Relaxed structures from a DFT study of these cases:
- Pt on Si's site with added H near the interface of SiO2 on Si(001) (model 3)
- Pt on Si's site near the interface of SiO2 on Si(001) (model 3)

They can include metastable forms and reference structures, such as a clean host or a free molecule. Learned potentials proposed many of the starting structures, and made any amorphous part.

A periodic cell (H7O69PtSi132, net moment 1 μB), relaxed in r2SCAN:
209
Lattice="10.8886 0 0 0 10.8886 0 0.5359 0.1607 30.0152" pbc="T T T"
O 2.813 8.186 0.144
O 8.322 2.698 0.236
Si 4.396 4.106 0.632
Si 1.657 7.096 0.598
Si 3.932 9.309 0.618
Si 1.285 1.278 0.714
Si 9.137 9.092 0.733
Si 7.248 1.559 0.763
Si 9.437 3.768 0.822
Si 7.451 7.369 0.758
Si 2.815 5.405 1.844
Si 5.576 8.201 1.934
Si 2.831 0.026 1.964
Si 5.675 2.764 2.048
Si 8.322 5.51 1.959
Si 0.088 8.2 1.959
Si 8.297 10.837 2.086
Si 0.045 2.613 2.171
Si 4.229 1.377 3.321
Si 1.489 4.079 3.318
Si 4.22 6.754 3.255
Si 1.455 9.557 3.339
Si 6.982 4.153 3.392
Si 9.714 6.78 3.367
Si 6.841 9.556 3.4
Si 9.63 1.255 3.508
Si 2.85 8.141 4.629
Si 2.856 2.728 4.686
Si 0.161 5.423 4.731
Si 5.553 5.456 4.715
Si 8.278 8.155 4.681
Si 5.532 0.03 4.757
Si 8.293 2.725 4.75
Si 0.143 10.835 4.808
Si 1.505 1.361 6.082
Si 6.915 1.381 6.102
Si 4.201 4.085 6.076
Si 9.683 4.06 6.091
Si 1.516 6.804 6.061
Si 6.93 6.804 6.069
Si 4.174 9.504 6.053
Si 9.63 9.48 6.103
Si 5.559 2.736 7.446
Si 8.298 5.424 7.418
Si 11.017 8.131 7.435
Si 5.556 8.162 7.419
Si 2.837 10.868 7.432
Si 8.286 10.884 7.441
Si 0.143 2.7 7.457
Si 2.846 5.444 7.452
Si 9.661 1.34 8.817
Si 4.194 1.359 8.771
Si 1.49 4.064 8.819
Si 6.943 4.08 8.8
Si 4.213 6.807 8.813
Si 9.666 6.762 8.789
Si 1.473 9.509 8.798
Si 6.908 9.523 8.781
Si 8.288 8.138 10.099
Si 5.54 10.896 10.119
Si 2.877 2.716 10.167
Si 8.288 2.704 10.169
Si 5.587 5.439 10.16
Si 10.998 5.402 10.182
Si 2.835 8.166 10.176
Si 11.021 10.861 10.179
Si 6.88 1.344 11.491
Si 1.512 1.352 11.516
Si 4.282 4.048 11.535
Si 1.506 6.741 11.524
Si 6.944 6.813 11.509
Si 9.632 9.46 11.482
Si 4.181 9.585 11.512
Si 9.61 4.068 11.572
Si 10.957 8.054 12.836
Si 5.584 8.234 12.804
Si 8.22 10.811 12.785
Si 11.043 2.706 12.863
Si 5.7 2.769 12.948
Si 2.936 5.417 12.891
Si 8.206 5.43 12.949
Si 2.868 10.94 12.947
Si 9.587 1.286 14.05
Si 1.441 9.429 14.101
Si 1.565 4.045 14.226
Si 4.291 6.898 14.188
Si 4.279 1.427 14.348
Si 9.629 6.746 14.326
Si 6.896 9.52 14.259
Pt 6.902 4.165 14.464
Si 10.889 10.736 15.389
Si 8.362 2.601 15.548
Si 2.805 8.166 15.531
Si 11.086 5.359 15.599
Si 8.271 8.188 15.644
Si 3.083 2.967 15.722
Si 5.802 5.892 15.734
Si 5.596 10.9 15.685
H 7.454 5.041 15.772
O 1.071 0.877 16.076
Si 10.1 3.597 16.784
Si 4.257 4.609 16.852
Si 1.794 6.527 16.895
Si 3.985 9.65 16.88
Si 9.423 9.733 16.919
Si 7.291 1.099 16.977
Si 0.856 1.999 17.228
O 2.377 2.587 17.216
Si 6.904 7.245 17.333
O 3.045 5.589 17.4
O 8.353 10.841 17.502
H 3.062 10.596 17.568
O 5.031 3.954 18.123
H 9.715 3.985 18.155
O 1.105 7.151 18.235
O 10.05 8.964 18.222
O 6.805 1.977 18.27
Si 5.356 8.622 18.422
O 0.354 1.203 18.548
Si 6.335 3.396 18.889
O 7.55 4.482 18.891
O 9.565 6.426 18.953
Si 10.645 7.646 18.963
Si 7.981 6.042 19.141
O 5.941 9.911 19.27
O 4.761 7.582 19.558
Si 10.942 1.234 20.133
O 5.863 3.14 20.399
O 9.35 1.185 20.498
O 11.049 8.108 20.461
O 0.689 2.606 20.672
O 7.727 6.33 20.733
O 0.707 10.764 20.748
O 4.643 0.826 20.822
Si 5.641 10.45 20.771
O 3.271 3.021 21.008
Si 4.569 7.703 21.168
Si 4.721 2.385 21.252
O 1.585 4.989 21.415
Si 10.932 9.429 21.391
O 7.042 10.938 21.387
O 3.045 7.29 21.515
Si 8.609 0.265 21.623
Si 1.79 3.369 21.567
O 4.939 9.231 21.588
O 9.348 9.711 21.624
O 5.527 6.702 21.991
Si 7.021 6.127 22.183
Si 2.338 6.089 22.336
O 7 4.57 22.65
O 5.205 2.563 22.788
O 0.774 9.168 22.799
O 8.778 0.963 23.065
O 1.538 2.834 23.067
O 3.484 5.254 23.12
O 7.733 6.98 23.363
O 1.356 6.702 23.456
Si 6.218 3.52 23.616
H 1.994 3.241 23.811
Si 0.674 8.07 23.975
O 10.036 7.741 24.297
O 7.221 2.565 24.447
Si 8.099 1.204 24.503
O 5.359 4.387 24.683
Si 3.927 5.123 24.66
Si 8.589 7.218 24.715
O 7.184 10.799 24.907
O 2.759 4.194 25.309
O 4.028 6.576 25.344
O 1.379 8.636 25.295
O 9.314 1.419 25.547
O 8.712 5.807 25.52
O 7.955 8.364 25.678
O 5.437 8.824 25.717
Si 6.881 9.555 25.914
H 2.847 10.614 25.88
O 0.755 2.684 26.152
Si 4.542 7.662 26.431
Si 2.159 9.451 26.451
Si 2.032 3.561 26.607
Si 10.157 2.23 26.653
O 9.357 3.606 26.99
Si 8.963 5.183 26.995
O 3.257 8.41 27.076
O 3.108 2.609 27.341
O 5.277 4.149 27.422
O 6.926 10.183 27.414
O 5.403 6.832 27.536
O 1.623 4.784 27.571
O 1.105 9.97 27.567
O 5.368 1.44 27.735
O 10.174 6.028 27.697
O 7.596 5.348 27.834
O 10.361 1.197 27.892
Si 4.561 2.811 28.015
Si 6.014 5.438 28.102
Si 6.147 0.224 28.485
Si 0.574 5.523 28.55
Si 11.021 10.766 28.583
O 9.909 9.735 29.171
O 1.375 6.72 29.283
H 7.698 7.293 29.34
O 5.094 10.181 29.292
O 7.209 0.919 29.477
O 4.41 3.1 29.603
O 10.914 4.437 29.606
H 2.339 2.367 29.722
O 5.756 5.351 29.708
O 0.94 0.324 29.908

A periodic cell (H7O69PtSi132, charge +1), relaxed in r2SCAN:
209
Lattice="10.8886 0 0 0 10.8886 0 0.5359 0.1607 30.0152" pbc="T T T"
O 8.324 2.703 0.246
O 2.818 8.189 0.154
Si 4.406 4.104 0.623
Si 1.662 7.097 0.598
Si 3.937 9.312 0.62
Si 1.29 1.28 0.708
Si 9.145 9.096 0.738
Si 7.253 1.559 0.766
Si 9.441 3.772 0.826
Si 7.457 7.373 0.763
Si 2.825 5.407 1.844
Si 5.582 8.206 1.939
Si 2.835 0.031 1.967
Si 8.329 5.516 1.967
Si 0.095 8.204 1.965
Si 5.68 2.768 2.053
Si 8.305 10.841 2.092
Si 0.051 2.615 2.171
Si 4.231 1.382 3.325
Si 1.494 4.085 3.317
Si 4.226 6.759 3.257
Si 1.461 9.564 3.343
Si 6.988 4.161 3.397
Si 9.72 6.789 3.376
Si 6.845 9.562 3.405
Si 9.636 1.264 3.513
Si 2.857 8.149 4.635
Si 2.859 2.736 4.691
Si 0.169 5.431 4.736
Si 5.561 5.467 4.721
Si 8.283 8.165 4.691
Si 5.535 0.037 4.764
Si 8.299 2.733 4.758
Si 0.148 10.844 4.814
Si 1.506 1.372 6.09
Si 6.917 1.389 6.108
Si 4.212 4.091 6.074
Si 9.689 4.073 6.098
Si 1.527 6.811 6.067
Si 6.934 6.82 6.081
Si 4.18 9.511 6.063
Si 9.633 9.496 6.11
Si 8.301 5.436 7.427
Si 0.134 8.144 7.434
Si 5.561 8.176 7.441
Si 2.841 10.88 7.439
Si 0.142 2.712 7.471
Si 5.568 2.748 7.454
Si 2.868 5.453 7.454
Si 8.285 10.899 7.456
Si 4.207 1.37 8.778
Si 9.643 1.366 8.834
Si 1.512 4.075 8.816
Si 6.947 4.091 8.813
Si 4.232 6.803 8.832
Si 9.672 6.778 8.787
Si 1.476 9.521 8.796
Si 6.916 9.539 8.812
Si 8.294 8.139 10.12
Si 2.881 2.711 10.175
Si 8.284 2.747 10.218
Si 5.617 5.444 10.201
Si 11.021 5.425 10.16
Si 2.844 8.174 10.164
Si 5.537 10.922 10.154
Si 11.007 10.877 10.168
Si 1.507 1.344 11.503
Si 1.506 6.767 11.506
Si 9.632 9.482 11.478
Si 4.183 9.573 11.514
Si 6.895 1.374 11.551
Si 4.259 4.084 11.56
Si 9.671 4.104 11.573
Si 6.984 6.8 11.561
Si 10.974 8.091 12.819
Si 5.589 8.224 12.808
Si 8.216 10.81 12.808
Si 11.072 2.722 12.855
Si 2.898 5.445 12.887
Si 2.798 10.874 12.925
Si 5.455 2.626 13.024
Si 8.37 5.498 13.039
Si 9.61 1.305 14.017
Si 1.425 9.418 14.113
Si 1.569 4.058 14.236
Pt 6.892 4.121 14.225
Si 4.28 6.88 14.168
Si 6.883 9.516 14.266
Si 4.083 1.307 14.389
Si 9.716 6.852 14.356
H 5.694 3.125 14.819
Si 8.361 2.691 15.447
Si 10.881 10.746 15.406
Si 2.82 8.166 15.536
Si 11.116 5.406 15.59
Si 5.776 5.765 15.641
Si 8.271 8.211 15.656
Si 5.561 10.892 15.669
Si 3.036 2.964 15.766
O 1.05 0.901 16.087
Si 10.075 3.667 16.727
Si 7.246 1.176 16.89
Si 4.221 4.634 16.876
Si 1.79 6.56 16.911
Si 4.004 9.622 16.903
Si 9.386 9.779 16.931
Si 0.788 2.022 17.234
Si 6.927 7.127 17.246
O 2.298 2.635 17.251
O 3.013 5.606 17.438
O 8.339 10.952 17.417
H 3.08 10.551 17.613
H 9.621 4.028 18.081
O 6.75 2.032 18.181
O 5.015 4.034 18.158
O 1.067 7.238 18.197
O 9.977 9.019 18.255
Si 5.38 8.532 18.399
O 11.145 1.227 18.532
Si 6.312 3.419 18.891
O 7.557 4.467 18.914
O 9.559 6.449 18.942
Si 10.612 7.693 18.965
Si 7.987 6.029 19.145
O 5.993 9.817 19.236
O 4.788 7.498 19.529
Si 10.905 1.237 20.135
O 5.856 3.104 20.387
O 9.32 1.179 20.509
O 11.044 8.123 20.458
O 0.677 2.601 20.654
O 7.718 6.332 20.726
Si 5.654 10.396 20.727
O 0.696 10.77 20.724
O 4.666 0.782 20.752
O 3.264 2.958 21.004
Si 4.565 7.653 21.141
Si 4.721 2.331 21.236
O 1.591 4.958 21.394
Si 10.939 9.44 21.4
O 7.039 10.881 21.371
O 3.037 7.253 21.469
O 4.921 9.19 21.531
Si 8.595 0.248 21.637
Si 1.788 3.34 21.56
O 9.358 9.71 21.648
O 5.518 6.669 21.984
Si 7.015 6.102 22.181
Si 2.328 6.067 22.315
O 6.989 4.54 22.63
O 5.218 2.507 22.768
O 0.8 9.175 22.794
O 8.749 0.961 23.067
O 1.523 2.81 23.058
O 3.472 5.242 23.11
O 1.343 6.696 23.421
O 7.72 6.954 23.362
Si 6.208 3.49 23.602
H 1.969 3.216 23.809
Si 0.671 8.062 23.959
O 10.023 7.747 24.253
Si 8.09 1.199 24.516
O 7.21 2.558 24.458
Si 3.918 5.112 24.648
O 5.34 4.356 24.658
Si 8.59 7.21 24.704
O 7.183 10.792 24.922
O 2.746 4.195 25.306
O 4.04 6.565 25.33
O 1.364 8.603 25.296
O 9.315 1.42 25.547
O 8.735 5.804 25.514
O 7.956 8.352 25.671
O 5.438 8.818 25.723
Si 6.884 9.542 25.921
H 2.833 10.589 25.857
O 0.759 2.679 26.159
Si 4.541 7.651 26.425
Si 2.15 9.43 26.44
Si 2.037 3.556 26.61
Si 10.159 2.228 26.654
O 9.362 3.604 26.996
Si 8.975 5.183 26.991
O 3.251 8.393 27.068
O 3.123 2.606 27.335
O 5.297 4.141 27.419
O 6.934 10.165 27.425
O 5.399 6.824 27.535
O 1.637 4.773 27.587
O 1.102 9.957 27.561
O 5.383 1.434 27.735
O 10.187 6.026 27.695
O 7.608 5.36 27.83
O 10.361 1.192 27.894
Si 4.575 2.806 28.008
Si 6.025 5.436 28.095
Si 6.157 0.218 28.485
Si 0.583 5.522 28.551
Si 11.028 10.763 28.577
O 9.917 9.736 29.181
O 1.381 6.721 29.288
H 7.704 7.294 29.347
O 5.099 10.184 29.3
O 7.216 0.913 29.486
O 4.423 3.096 29.6
O 10.918 4.445 29.616
H 2.349 2.379 29.728
O 5.769 5.348 29.705
O 0.956 0.323 29.899

A periodic cell (H7O69PtSi132, charge -1, net moment 2 μB), relaxed in r2SCAN:
209
Lattice="10.8886 0 0 0 10.8886 0 0.5359 0.1607 30.0152" pbc="T T T"
O 2.814 8.19 0.139
O 8.322 2.702 0.234
Si 4.4 4.108 0.63
Si 1.659 7.099 0.6
Si 3.935 9.312 0.619
Si 1.29 1.285 0.712
Si 9.143 9.099 0.739
Si 7.25 1.562 0.767
Si 9.435 3.773 0.825
Si 7.455 7.377 0.762
Si 2.819 5.409 1.844
Si 5.579 8.208 1.937
Si 2.834 0.031 1.963
Si 5.677 2.769 2.049
Si 8.326 5.517 1.962
Si 0.094 8.205 1.964
Si 8.301 10.843 2.091
Si 0.047 2.617 2.169
Si 4.231 1.382 3.325
Si 1.492 4.084 3.32
Si 4.224 6.76 3.259
Si 1.46 9.564 3.343
Si 6.986 4.16 3.394
Si 9.718 6.787 3.374
Si 6.844 9.563 3.406
Si 9.633 1.264 3.513
Si 2.855 8.149 4.634
Si 2.86 2.734 4.691
Si 0.166 5.43 4.736
Si 5.56 5.464 4.718
Si 8.282 8.163 4.69
Si 5.535 0.038 4.763
Si 8.294 2.734 4.755
Si 0.147 10.844 4.813
Si 1.507 1.37 6.09
Si 6.918 1.39 6.109
Si 4.213 4.091 6.076
Si 9.682 4.071 6.097
Si 1.524 6.811 6.067
Si 6.933 6.816 6.08
Si 4.178 9.513 6.062
Si 9.634 9.492 6.111
Si 8.3 5.436 7.43
Si 2.864 5.451 7.45
Si 0.133 8.14 7.439
Si 5.561 8.176 7.434
Si 2.842 10.88 7.443
Si 0.14 2.71 7.463
Si 5.568 2.746 7.457
Si 8.286 10.895 7.453
Si 4.205 1.37 8.785
Si 9.652 1.357 8.831
Si 1.502 4.075 8.807
Si 6.947 4.09 8.819
Si 4.224 6.811 8.825
Si 9.671 6.778 8.796
Si 1.475 9.519 8.805
Si 6.912 9.537 8.804
Si 8.282 8.139 10.12
Si 2.874 2.724 10.167
Si 8.298 2.731 10.202
Si 11.019 5.41 10.163
Si 5.6 5.454 10.185
Si 2.842 8.175 10.178
Si 5.549 10.92 10.15
Si 11.014 10.871 10.181
Si 1.518 1.351 11.516
Si 6.877 1.392 11.539
Si 4.26 4.071 11.54
Si 1.501 6.758 11.518
Si 9.624 9.478 11.49
Si 4.189 9.583 11.524
Si 9.655 4.109 11.573
Si 6.986 6.791 11.551
Si 10.948 8.062 12.836
Si 5.588 8.216 12.808
Si 8.218 10.834 12.803
Si 11.063 2.715 12.858
Si 2.915 5.441 12.893
Si 5.586 2.767 12.987
Si 8.232 5.372 12.999
Si 2.838 10.911 12.952
Si 9.622 1.292 14.056
Si 1.421 9.415 14.115
Si 1.574 4.049 14.242
Si 4.273 6.902 14.2
Si 4.206 1.408 14.347
Si 9.634 6.754 14.305
Si 6.89 9.522 14.257
Pt 6.895 4.082 14.475
Si 10.881 10.727 15.4
Si 8.421 2.629 15.541
H 6.005 3.236 15.543
Si 2.805 8.173 15.533
Si 11.09 5.387 15.587
Si 8.271 8.18 15.634
Si 5.728 5.794 15.676
Si 5.596 10.926 15.662
Si 3.093 2.98 15.756
O 1.069 0.859 16.095
Si 10.14 3.623 16.785
Si 7.306 1.139 16.934
Si 4.196 4.672 16.901
Si 1.768 6.554 16.904
Si 4.013 9.648 16.869
Si 9.387 9.74 16.924
Si 0.861 1.996 17.23
O 2.389 2.558 17.243
Si 6.901 7.156 17.253
O 2.946 5.58 17.492
O 8.32 10.853 17.5
H 3.106 10.573 17.609
O 6.748 1.998 18.219
O 4.989 4.026 18.181
H 9.73 3.992 18.155
O 1.061 7.222 18.214
O 9.98 8.992 18.265
Si 5.382 8.563 18.377
O 0.338 1.2 18.549
Si 6.303 3.406 18.871
O 7.548 4.457 18.91
O 9.551 6.424 18.958
Si 10.602 7.667 18.963
Si 7.966 6.027 19.112
O 5.971 9.843 19.254
O 4.763 7.539 19.527
Si 10.922 1.217 20.126
O 5.859 3.107 20.391
O 9.33 1.159 20.489
O 11.023 8.098 20.473
O 0.664 2.58 20.695
O 7.705 6.329 20.713
Si 5.642 10.405 20.736
O 4.648 0.787 20.792
O 0.694 10.753 20.75
O 3.259 2.969 21.011
Si 4.559 7.671 21.129
Si 4.721 2.345 21.231
O 1.582 4.956 21.403
Si 10.923 9.419 21.396
O 7.03 10.895 21.387
O 3.032 7.263 21.482
Si 8.593 0.247 21.618
Si 1.783 3.336 21.566
O 4.921 9.198 21.559
O 9.345 9.703 21.661
O 5.504 6.675 21.978
Si 7.004 6.111 22.155
Si 2.328 6.067 22.309
O 6.988 4.553 22.632
O 5.204 2.528 22.774
O 0.781 9.16 22.801
O 8.755 0.973 23.05
O 1.537 2.823 23.078
O 3.473 5.242 23.108
O 1.347 6.682 23.433
O 7.705 6.96 23.352
Si 6.206 3.502 23.594
H 2 3.244 23.809
Si 0.664 8.046 23.959
O 10.02 7.719 24.261
O 7.21 2.564 24.449
Si 8.093 1.208 24.494
Si 3.924 5.121 24.642
O 5.345 4.368 24.663
Si 8.574 7.205 24.692
O 7.188 10.8 24.91
O 2.753 4.209 25.311
O 4.043 6.577 25.321
O 1.351 8.588 25.301
O 9.318 1.427 25.529
O 8.706 5.802 25.511
O 7.953 8.358 25.659
O 5.437 8.829 25.718
H 2.821 10.579 25.836
Si 6.886 9.553 25.911
O 0.759 2.689 26.156
Si 4.544 7.658 26.418
Si 2.142 9.425 26.433
Si 10.158 2.23 26.643
Si 2.038 3.564 26.609
O 9.356 3.605 26.983
Si 8.968 5.183 26.985
O 3.252 8.397 27.061
O 3.123 2.609 27.328
O 5.297 4.143 27.413
O 6.936 10.176 27.413
O 5.404 6.826 27.523
O 1.637 4.779 27.586
O 1.1 9.961 27.553
O 5.377 1.436 27.73
O 10.188 6.025 27.675
O 7.606 5.356 27.833
O 10.358 1.189 27.876
Si 4.574 2.81 28.008
Si 6.022 5.438 28.096
Si 6.155 0.22 28.485
Si 0.577 5.525 28.55
Si 11.025 10.765 28.575
O 9.916 9.739 29.174
O 1.373 6.725 29.282
H 7.704 7.303 29.343
O 5.099 10.178 29.288
O 7.215 0.919 29.476
O 4.419 3.104 29.594
O 10.903 4.443 29.599
H 2.346 2.382 29.726
O 5.758 5.353 29.699
O 0.958 0.334 29.884

A periodic cell (H7O69PtSi132, charge +1), relaxed in r2SCAN:
209
Lattice="10.8886 0 0 0 10.8886 0 0.5359 0.1607 30.0152" pbc="T T T"
O 8.347 2.698 0.249
O 2.838 8.185 0.157
Si 4.427 4.1 0.626
Si 1.682 7.093 0.599
Si 3.957 9.308 0.622
Si 1.311 1.275 0.706
Si 9.164 9.09 0.74
Si 7.275 1.556 0.767
Si 9.462 3.768 0.829
Si 7.478 7.367 0.762
Si 2.847 5.404 1.846
Si 5.604 8.201 1.939
Si 2.857 0.029 1.967
Si 8.35 5.512 1.968
Si 0.116 8.2 1.968
Si 5.704 2.765 2.056
Si 8.328 10.836 2.094
Si 0.076 2.611 2.171
Si 4.255 1.379 3.323
Si 1.518 4.081 3.317
Si 4.248 6.756 3.257
Si 1.484 9.56 3.342
Si 7.013 4.159 3.398
Si 9.742 6.783 3.376
Si 6.868 9.558 3.404
Si 9.662 1.26 3.511
Si 2.881 8.147 4.636
Si 2.886 2.732 4.69
Si 0.193 5.427 4.736
Si 5.585 5.465 4.721
Si 8.306 8.161 4.692
Si 5.56 0.035 4.763
Si 8.327 2.73 4.758
Si 0.173 10.84 4.816
Si 1.537 1.366 6.088
Si 6.945 1.386 6.103
Si 4.239 4.088 6.072
Si 9.719 4.066 6.099
Si 1.55 6.808 6.064
Si 6.958 6.816 6.081
Si 4.205 9.511 6.061
Si 9.66 9.489 6.108
Si 2.891 5.449 7.449
Si 8.328 5.43 7.423
Si 0.16 8.139 7.436
Si 5.585 8.179 7.442
Si 2.869 10.876 7.445
Si 0.181 2.706 7.472
Si 5.593 2.743 7.451
Si 8.311 10.895 7.452
Si 4.239 1.365 8.782
Si 9.686 1.351 8.823
Si 1.552 4.07 8.819
Si 6.974 4.085 8.805
Si 4.246 6.81 8.823
Si 9.7 6.77 8.781
Si 1.503 9.515 8.8
Si 6.945 9.54 8.807
Si 8.316 8.131 10.107
Si 2.922 2.708 10.187
Si 8.325 2.731 10.193
Si 5.63 5.448 10.176
Si 11.049 5.411 10.153
Si 2.865 8.173 10.182
Si 5.567 10.919 10.163
Si 11.04 10.866 10.181
Si 1.546 1.34 11.514
Si 6.938 1.378 11.538
Si 9.694 4.096 11.549
Si 1.526 6.752 11.511
Si 7.002 6.797 11.528
Si 9.658 9.458 11.475
Si 4.211 9.576 11.531
Si 4.321 4.077 11.563
Si 10.972 8.053 12.836
Si 5.611 8.203 12.815
Si 8.234 10.785 12.8
Si 11.087 2.708 12.857
Si 2.921 5.418 12.889
Si 5.633 2.721 13.027
Si 8.262 5.375 12.965
Si 2.862 10.91 12.961
Si 9.64 1.263 14.007
Si 1.446 9.407 14.114
Si 1.582 4.04 14.247
Si 4.282 6.87 14.169
Si 9.646 6.758 14.314
Si 6.897 9.503 14.275
Si 4.212 1.397 14.401
Pt 6.915 4.131 14.48
Si 10.882 10.704 15.428
Si 8.37 2.545 15.489
H 6.027 3.352 15.606
Si 11.085 5.375 15.58
Si 2.814 8.13 15.552
Si 8.274 8.164 15.65
Si 5.687 5.799 15.75
Si 5.575 10.877 15.688
Si 3.063 2.98 15.791
O 1.052 0.865 16.096
Si 10.064 3.627 16.728
Si 1.744 6.535 16.931
Si 3.999 9.605 16.898
Si 7.256 1.104 16.951
Si 4.16 4.653 16.973
Si 9.377 9.725 16.956
Si 0.795 1.99 17.237
O 2.304 2.6 17.256
Si 6.931 7.138 17.285
O 2.91 5.562 17.537
O 8.315 10.858 17.492
H 3.071 10.534 17.604
H 9.598 3.988 18.078
O 6.736 2.008 18.202
O 4.976 4.013 18.226
O 1.035 7.245 18.203
O 9.944 8.98 18.294
Si 5.371 8.537 18.42
O 11.149 1.205 18.541
Si 6.295 3.393 18.916
O 7.535 4.449 18.925
O 9.556 6.403 18.969
Si 10.59 7.662 18.998
Si 7.979 6.004 19.165
O 5.964 9.826 19.26
O 4.778 7.496 19.545
Si 10.911 1.212 20.143
O 5.872 3.068 20.421
O 9.326 1.16 20.518
O 11.024 8.091 20.49
O 0.69 2.572 20.665
O 7.715 6.313 20.745
O 0.696 10.74 20.727
O 4.653 0.763 20.809
Si 5.647 10.384 20.762
O 3.273 2.955 21.029
Si 4.561 7.637 21.158
Si 4.724 2.317 21.273
O 1.584 4.939 21.412
Si 10.938 9.419 21.419
O 7.042 10.866 21.389
O 3.033 7.237 21.482
Si 1.79 3.321 21.575
O 4.927 9.168 21.562
Si 8.597 0.24 21.652
O 9.362 9.703 21.683
O 5.512 6.646 21.995
Si 7.011 6.087 22.199
Si 2.326 6.049 22.328
O 6.996 4.526 22.65
O 5.217 2.5 22.805
O 0.815 9.161 22.807
O 8.747 0.973 23.074
O 1.523 2.791 23.074
O 3.474 5.228 23.12
O 1.345 6.677 23.439
O 7.713 6.946 23.377
Si 6.215 3.483 23.628
H 1.969 3.201 23.822
Si 0.676 8.047 23.97
O 10.024 7.74 24.25
Si 8.099 1.197 24.529
O 7.216 2.554 24.489
O 5.35 4.362 24.677
Si 3.925 5.109 24.657
Si 8.595 7.201 24.71
O 7.198 10.784 24.929
O 2.758 4.188 25.316
O 4.043 6.565 25.334
O 1.362 8.583 25.312
O 8.749 5.795 25.518
O 9.329 1.413 25.555
O 7.966 8.341 25.683
O 5.449 8.814 25.729
H 2.838 10.574 25.841
Si 6.897 9.535 25.928
O 0.773 2.671 26.17
Si 4.551 7.648 26.429
Si 2.159 9.421 26.441
Si 2.052 3.548 26.619
Si 10.172 2.222 26.662
O 9.377 3.599 27.005
Si 8.99 5.178 26.995
O 3.263 8.392 27.074
O 3.138 2.599 27.345
O 5.311 4.136 27.425
O 6.952 10.159 27.431
O 5.409 6.818 27.537
O 1.654 4.767 27.594
O 1.12 9.96 27.565
O 5.401 1.431 27.739
O 10.202 6.021 27.699
O 7.622 5.357 27.833
O 10.373 1.189 27.904
Si 4.592 2.801 28.014
Si 6.039 5.433 28.098
Si 6.176 0.214 28.489
Si 0.6 5.519 28.554
Si 11.044 10.759 28.582
O 9.935 9.728 29.182
O 1.398 6.72 29.289
H 7.726 7.288 29.346
O 5.117 10.181 29.302
O 7.235 0.909 29.489
O 4.443 3.09 29.607
O 10.938 4.444 29.621
H 2.365 2.368 29.719
O 5.786 5.346 29.708
O 0.97 0.316 29.907
